Calculations on Ru(acac)2(CO) adsorbed on Ru(10-11) (acac: acetylacetonate) with rev-vdW-DF2 (remark: some starts fell apart, so it may be short-lived) yield a minimum Ru-Ru bond length between adsorbate and surface of 2.47 angstrom, a minimum bond length from adsorbed-species carbon to surface ruthenium of 2.00 angstrom, a minimum bond length from adsorbed-species oxygen to surface ruthenium of 2.14 angstrom, a minimum bond length from adsorbed-species hydrogen to surface ruthenium of 1.96 angstrom, a max. C-C bond length (adsorbate) of 1.51 angstrom and a longest Ru-O bond length in the adsorbate of 2.20 angstrom.